Formula; Symmetry; Theory; me* [mₑ]
ordered Cs3Ta0.5Nb0.5Se4; P-43m; r²SCAN; 0.97